Simulation summary

At the DD-r²SCANH with spin-orbit coupling level, HgCdBe2Se4 (I-4) shows a computed band gap of 2.42 eV. At the r²SCAN level, Ba6Ca6Mg(CO3)13 (R3) shows a computed band gap of 5.36 eV.